Calculated properties

| Formula | Symmetry | Theory | Calculated band gap [eV] |
|---|---|---|---|
| Bi2IInSe4 | R3m, rhombohedral | r2SCAN+rVV10 | 1.1 |
| In2MgSe4 | R-3m, rhombohedral | G0W0 with spin-orbit coupling | 1.6 |